Computed values

β-gallia, complex of Be substituting for Ga and Ca substituting for Ga, charge state -1, on 4-fold and 6-fold coordinated Ga sites, C1 symmetry by HSE06 at r2SCAN's lattice → average distance between the defect Be atom and 4 neighboring O atoms 1.665 angstrom